Simulation summary

We ran LAK on r2SCAN geometries on a Ga atom (neighbours O at 1.83, 1.88 and 1.94 Å; H at 1.56 Å; nearest metal Zn at 3.02 Å; 1.56 Å from the defect) at an O vacancy with one H 2.7 Å away (charge -1; as H on metal; the missing O was bonded to 1 Ga and 2 Zn; the metals nearest to the vacant site are Ga at 1.4 Å, Zn at 1.8 Å, Ga at 2.9 Å, Zn at 3.4 Å and Ga at 3.7 Å) in InGaZnO4 in a low-density amorphous state at 5.53 g/cm³ (remark: such values missed their lab check; a learned potential made the glass; metals trap two of the electrons, and in HSE06 such forms are almost never as stable as charge +1) and found that its quadrupole coupling C_Q of ⁷¹Ga is 33.3 MHz and its field-gradient asymmetry η is 0.57.

When an ordered monolayer of the thiol C7H8S (R-SH → RS* + H*, R = benzyl, H* on a surface anion) on bare wurtzite ZnO(10-10) (2.98 molecules per nm², 1 per cell) is calculated with rev-vdW-DF2 (remark: this kind of calculation missed its lab check; such changes were mostly too negative), the change in work function on coating (the step in the vacuum level, with no band bending) is -1.08 eV.

When a bilayer of α-In2Se3-type In2Te3 (fourfold side down) on α-In2Se3-type In2Te3 (fourfold side up) in AcBbA AcCbA stacking (site order: bottom to top, uppercase = anion) is calculated with r2SCAN+rVV10 (remark: not checked against measurements), the energy relative to AcBbA BaAcB stacking is 101.13 meV per unit cell and the interlayer spacing between the facing atomic planes is 4.259 Å.

When a surface Al atom (bonded to 3 N, and to C of the adsorbate; 1.8 Å below the adsorbate-free surface's top heavy atom) beside reacted GaMe3 (split into C2H6Ga (on Al and F) and CH3 (on Al)) on AlN(0001) with a 3:4 ratio of adsorbed F to top-layer Al (areal coverage of 1.00 per square nanometer) is calculated with PBEsol ΔSCF on r2SCAN+rVV10 geometries (remark: its lab check passed, but had no case like this; the slab has an unscreened polarization field; the slab's own field lowers the top's lines by roughly 0.55 eV against the substrate's; its calibration, in a metal, may not carry over; other products may be lower), the core-level Al 2p3/2 binding energy (from the vacuum level of the adsorbate-free surface, calibrated to one measured line) is 80.31 eV.

When an N atom (bonded to 2 C, and to Ti of the surface; one of 2 alike) of intact adsorbed Sn(NMe2)4 on bare TiSi2 (001) substrate (C54 phase) (areal coverage of 0.64 per square nanometer) is calculated with r2SCAN on r2SCAN+rVV10 geometries (remark: the thin slab distorts; the surface is metastable, as it has a lower form; partly dissociated, with a bond stretched by over 18%; at best metastable, as a reacted form is lower), the Bader charge of N (ground state) is -1.29 e, the Bader charge of N (with the core hole, counting its charge) is -1.22 e and the adsorbate's gain of Bader electrons with the core hole (which overstates the charge transfer) is 0.62.

We ran transition-state theory on r2SCAN+rVV10 on the etch step (*Ge)GeCl3 + H(g) → *Ge• + GeHCl3(g) (H• breaking the last Ge-Ge back bond; once the site has reacted with 2 Cl2) on (2×1)-reconstructed Si0.5Ge0.5(100) surface with each dimer atom terminated by one chlorine atom (at a site with one Ge that starts bonded to Cl at 2.17, Cl at 2.17, Cl at 2.19 and Ge at 2.57 Å, whose 2.57 Å bond breaks, 1.22 nm² cell) (remark: this method missed its lab check on barriers; a lower path may exist; includes the strain of a crowded layer; one random arrangement of the alloy; semilocal DFT tends to lower or remove radicals' barriers) and found that its log10 of the rate of crossing the barrier in s⁻¹ (from the gas at 1 Torr, per free site, 25 °C) is 1.4, its log10 of the rate of crossing the barrier in s⁻¹ (from the gas at 1 Torr, per free site, 250 °C) is 3.0 and its log10 of the rate of crossing the barrier in s⁻¹ (from the gas at 1 Torr, per free site, 600 °C) is 3.8.

We ran HSE06 on r2SCAN geometries on an O atom (bonded to 3 In and 1 Zn; 3.88 Å from the defect) at interstitial H (charge +1; as a hydroxyl; nearest metals Zn at 2.4 Å, In at 2.5 Å, In at 2.6 Å, In at 2.7 Å and In at 3.0 Å) in amorphous mixed oxide of indium, gallium and zinc in the atomic proportions 5:1:6 (remark: such values missed their lab check; a learned potential made the glass; the structure isn't a minimum in HSE06) and found that its quadrupole coupling C_Q of ¹⁷O is -2.22 MHz.

We ran r2SCAN molecular dynamics on one impact of a neutral 5 eV H atom on bare TiN(100) (incident along the normal, on a line that passes 1.08 Å from N at the top and 1.12 Å from Ti 0.2 Å below the top, slab at 0 K, at the moment of the greatest force on the projectile) (remark: one trajectory, not a mean; leaves out the loss to the electrons, which may be larger) and found that its force on the projectile is 16.7 eV/Å, its distance from the projectile to the nearest N atom is 1.09 Å and its depth of the projectile (below the host's highest atom, negative above it) is -0.09 Å.

We ran DD-RSH-CAM on substitutional Bi on the Al site in rhombohedral perovskite lanthanum aluminium oxide and found that its distance from the Bi atom to its nearest neighbour, O (charge +2) is 2.00 Å, its displacement of the Bi atom from the lattice site (charge +2) is 0.00 Å, its distance from the Bi atom to its nearest neighbour, O (charge 0) is 2.18 Å and its displacement of the Bi atom from the lattice site (charge 0) is 0.01 Å.

When an O atom (bonded to N, and to Hf of the surface) of intact adsorbed N2O on amorphous HfO2 with 6.7 F per nm² (coverage 0.84 per nm²) is calculated with r2SCAN on r2SCAN+rVV10 geometries (remark: one small patch, and a learned potential made the glass; the surface is metastable, as it has a lower form), the Bader charge of O (ground state) is -0.41 e, the Bader charge of O (with the core hole, counting its charge) is -0.25 e and the adsorbate's gain of Bader electrons with the core hole (which overstates the charge transfer) is 0.12.

When the C_O–Ta_Hf complex in HfZrO4 (space group No. 7) (polar orthorhombic polymorph, (001) planes occupied alternately by hafnium and zirconium, defect of net charge +3 at the oxygen position 2.04 to 2.13 Å from 2 Hf and 2.17 Å from 1 Zr) is calculated with r2SCAN, the Bader charge of O (one atom 3.0 Å from the defect's centre) is -1.32 e, the Bader charge of O (one atom 3.1 Å from the defect's centre) is -1.31 e, the Bader charge of O (mean over 3 atoms 3.2 Å from the defect's centre) is -1.31 e, the Bader charge of Zr (one atom 3.2 Å from the defect's centre) is 2.69 e, the Bader charge of O (one atom 3.4 Å from the defect's centre) is -1.34 e and the Bader charge of O (mean over 2 atoms 3.5 Å from the defect's centre) is -1.33 e.

When a Ga atom (neighbours O at 1.85, 1.89 and 1.93 Å; H at 1.55 Å; nearest metal Ga at 3.06 Å; 1.55 Å from the defect) at interstitial H (charge -1; as H on metal; nearest metals Ga at 1.6 Å, Ga at 2.9 Å, In at 3.4 Å, In at 3.4 Å and Ga at 3.5 Å) in amorphous oxide of In and Ga in the atomic ratio 1:5 is calculated with r2SCAN (remark: not checked against measurements; a learned potential made the glass; usually not the lowest form at this charge; without the cell's charged background, about 0.2 eV higher per unit of positive charge; with the core hole its sign may differ), the initial-state Ga 1s binding-energy shift (relative to its element's mean in the defect-free film) is -0.20 eV and the initial-state Ga 1s binding-energy shift (relative to the same atom without the defect) is -0.30 eV.

When the Mg_In–P_In complex in zinc blende InP (charge 0, spin 1/2, about C1 symmetry, nucleus: P with 1 P at 2.27 Å and 3 In at 2.61 to 2.68 Å, 4.0 Å from the atom with the most spin) is calculated with PBEsol on HSE06 geometries (remark: the isotropic part lacks core polarization; in a test radical the isotropic part was over 25% off the all-electron value), the isotropic ³¹P hyperfine coupling a is 110 MHz and the axial ³¹P hyperfine coupling b (A∥ = a + 2b) is 17.1 MHz.

We ran RPBE on r2SCAN geometries on lanthanum in place of an titanium atom in amorphous Ti47N33O20 (averaged over the different sites) (remark: not checked against measurements; a learned potential made the glass) and found that its substitution energy (against bulk La and bulk Ti) is 2.03 eV.

When gaseous InH(NEt2) (name: (diethylamido)hydridoindium) is calculated with binary-encounter-Bethe (BEB) theory on G0W0 levels//ωB97X-D3(BJ) (remark: not checked against measurements), the electron-impact ionization rate coefficient (Maxwellian electrons, kT = 2 eV) is 9.9e-16 m³/s, the electron-impact ionization rate coefficient (Maxwellian electrons, kT = 3 eV) is 5.9e-15 m³/s, the electron-impact ionization rate coefficient (Maxwellian electrons, kT = 5 eV) is 3.2e-14 m³/s and the electron-impact ionization rate coefficient (Maxwellian electrons, kT = 10 eV) is 1.5e-13 m³/s.

When C on Al's site next to La on Al's site in alpha-Al2O3 (space group R-3c) (charge +2, spin 1/2, about C1 symmetry, nucleus: Al with 6 O at 1.84 to 1.97 Å, 3.75 Å from the atom with the most spin) is calculated with HSE06 (remark: the isotropic part lacks core polarization), the isotropic ²⁷Al hyperfine coupling a is 12.8 MHz and the axial ²⁷Al hyperfine coupling b (A∥ = a + 2b) is 4.81 MHz.

When chlorine-doped ZnSe (F-43m) with a dopant concentration of 3.4×10²⁰ atoms/cm³ (1.56% of the selenium replaced) (periodic neutral impurities, r2SCAN lattice of the undoped host, spin-orbit coupling neglected) is calculated with TASK on r2SCAN geometries (remark: the same calculation in HSE06 missed its lab check), the Fermi level above the valence band edge is 3.516 eV, the rise of the absorption edge is 0.785 eV, the optical effective mass of the electrons is 0.328 m_e and the unscreened plasma energy is 1.20 eV.

We ran r2SCAN on a Zn atom (bonded to 4 O; 2.59 Å from the defect) at an O vacancy (charge 0; the missing O was bonded to 3 Ga; nearest metals Ga at 1.6 Å, Ga at 2.5 Å, Zn at 2.6 Å, Ga at 2.6 Å and Ga at 3.3 Å) in amorphous mixed oxide of indium, gallium and zinc in the atomic proportions 1:3:2 (remark: such values missed their lab check; a learned potential made the glass) and found that its quadrupole coupling C_Q of ⁶⁷Zn is 22.8 MHz and its field-gradient asymmetry η is 0.89.

We ran r2SCAN+rVV10 on a ferroelectric o-phase (Pca21) HfO2 (001) layer between two grounded Mo (110) contacts (8 cation planes thick, bcc Mo strained to fit the film, abrupt single-domain model, polarization counted from cubic fluorite, with 1/2 O removed and 1/2 N added for each outermost cation at its top interface, polarized away from the top interface, at the interface that the polarization points away from) (remark: not checked against measurements) and found that its areal density of contacts from the film's N to the electrode's Mo is 11.5 per nm², its shortest length of contacts from the film's N to the electrode's Mo is 2.02 Å, its mean length of contacts from the film's N to the electrode's Mo is 2.12 Å, its areal density of contacts from the film's O to the electrode's Mo is 8.9 per nm², its shortest length of contacts from the film's O to the electrode's Mo is 2.06 Å and its mean length of contacts from the film's O to the electrode's Mo is 2.17 Å.

We ran LDA on ZrO2:La,Cl (antipolar Pbca, La = 6.25% of cations, Cl = 3.12% of anions) (0 GPa, Zr30La2O62Cl2 quasirandom supercell, single configuration) (remark: not checked against measurements) and found that its shortest edge of the pseudocubic cell is 5.047 Å, its middle edge of the pseudocubic cell is 5.094 Å and its longest edge of the pseudocubic cell is 5.272 Å.

When an F atom (bonded to B) of intact adsorbed BF3 on hydroxylated monoclinic ZrO2(-111), with 4.5 bridging OH per nm² (coverage 0.75 per nm²) is calculated with r2SCAN ΔSCF on r2SCAN+rVV10 geometries (remark: not checked against measurements; a bond of the surface opens), the core-level F 1s binding-energy shift (relative to F bonded to B in gaseous BF3) is -3.50 eV, the initial-state part of the F 1s shift (relative to F bonded to B in gaseous BF3) is -1.60 eV and the final-state (screening) part of the F 1s shift (relative to F bonded to B in gaseous BF3) is -1.90 eV.

We ran harmonic transition-state theory on rev-vdW-DF2 on the reaction AlH3(N(CH3)3)* → AlH3* + N(CH3)3* on Al-terminated Al3Ta(110) precovered with 5.7 I per nm² (periodic surface cell of 1.4 square nanometres) (remark: this method missed its lab check on clean surfaces' barriers; the surface itself rearranges; the layer rearranges into a higher form than its reference, and a lower one may exist; only an estimate, as no saddle converged; may be too fast, as any rise to the separated fragments isn't counted) and found that its log10 of the reaction probability per collision from the gas (300 °C, if the layer doesn't block it) is -0.5.

We ran HISS on V_O with added H near the a-HfO2/a-In3GaZn2O8 interface (z = 0.1 Å into amorphous HfO2, with z = 0 at interface 1) (remark: one site in one model; the defect moves or rebonds away from this site; a lower structure may be missing; the passivant doesn't stay bonded at the defect; includes a wider rearrangement of the stack; not checked against measurements) and found that its passivation reaction energy (negative if exothermic) exchanging atoms with H2 molecules (Fermi level at mid-gap of amorphous In3GaZn2O8) is -1.91 eV.

When *MoCl4 → *MoCl3 + *Cl on Mo(321) predosed with chlorine to 7.2 atoms nm⁻² (periodic surface cell of 1.11 square nanometres) is calculated with optB88-vdW//rev-vdW-DF2 (remark: the same calculation in rev-vdW-DF2 missed its lab check on clean surfaces' barriers; the layer rearranges into a higher form than its reference, and a lower one may exist; an adsorbed state may be short-lived; it may split as it lands; the saddle has no imaginary mode on a rigid slab; the saddle is mainly another motion than the bond's breaking), the activation barrier from the adsorbed reactant is 0.00 eV.

When one H atom captured in an O vacancy in a-InSnZnO_x (In:Sn:Zn = 1:1:1) (H attached to both Sn (1.92 Å) and In (2.03 Å), 2.65 Å from the closest O, charge state q = -1) is calculated with r2SCAN (remark: a learned potential made the glass; this method's wavenumbers just missed their lab check), the highest harmonic wavenumber of H is 1259 cm-1 and the Bader charge of H is -0.47 e.

We ran r2SCAN on polar o-HfO2 with 6.25% of the cations replaced by Ho and 1.56% of the O sites left vacant as compensation (0 GPa, Hf30Ho2O63 quasirandom supercell, single configuration, single domain, 1-axis on the long axis, 3-axis on the polarization vector as defined from cubic fluorite) (remark: not checked against measurements) and found that its piezoelectric constant d33 is -1.6 pm/V, its piezoelectric constant d31 is -3.2 pm/V, its piezoelectric constant d32 is -1.9 pm/V, its piezoelectric constant d15 is -3.2 pm/V, its piezoelectric constant d24 is 6.6 pm/V and its piezoelectric constant d33,f of a clamped film (along c) is -3.10 pm/V.

We ran r2SCAN on the Al_Si–F_i complex in alpha-quartz SiO2 (charge-state-specific ground-state geometry) (remark: not checked against measurements) and found that its relaxation volume (charge -1, Fermi level at the valence band top) is 34.0 Å³ and its relaxation volume (charge -1, Fermi level at the conduction band bottom) is 19.1 Å³.

When gaseous B(SH) (name: (sulfanyl)boron) is calculated with binary-encounter-Bethe (BEB) theory on G0W0 levels//ωB97X-D3(BJ) (remark: this method missed its lab check), the peak total electron-impact ionization cross section is 6.24 Å².

When the polar Pca2₁ phase of HfO2 with 3.12 cat.% Si and 3.12 cat.% Ti (zero external stress, single Hf30SiTiO64 SQS cell, concerted ferroelectric switching by O migration across the cation layers via Pbcm) is calculated with PBEsol (remark: not checked against measurements), the switching barrier is 168.4 meV per formula unit, the energy of the reversed state relative to the start, with the dopants left in place is -0.3 meV per formula unit and the spontaneous polarization (half the charge switched along c) is 73.8 μC/cm².

We ran rev-vdW-DF2 with spin-orbit coupling on a bilayer of H-MoSTe (S-Mo-Te from the bottom) in AbA CaC stacking (site order: bottom to top, uppercase = anion) (remark: not checked against measurements; rough, as the gap is nearly or fully closed) and found that its calculated band gap is 0.00 eV.

We ran r2SCAN on wz-GaN:Li,Si with 4.17% Li and 8.33% Si as percentages of all cation sites (zero stress, single Ga42Si4Li2N48 SQS, homogeneous polarization switching via the nonpolar h-BN-like phase) (remark: the same calculation in r2SCAN+rVV10 missed its lab check; real films switch at far lower fields) and found that its intrinsic coercive field from the path's steepest slope (forward) is 40.8 MV/cm and its intrinsic coercive field from the path's steepest slope (backward) is 42.4 MV/cm.

When a zero-bias junction of w-Zn0.67Mg0.33O(0001) with Al-terminated NiAl(001) on both sides (8 cation layers, ordered alloy with the minority cation in zigzag chains, CsCl-structure NiAl electrodes strained to the film's in-plane lattice, single domain) is calculated with PBEsol on r2SCAN+rVV10 geometries (remark: the same calculation in r2SCAN+rVV10 missed its lab check; an interface reacted; sensitive to the k-mesh; carriers spilled into the film in r2SCAN+rVV10, so barriers and fields reflect a pinned band edge, not the interface; includes any change in the interface's bonding), the change in the electron barrier on polarization switching (pointing away from the electrode minus toward it) is -0.30 eV.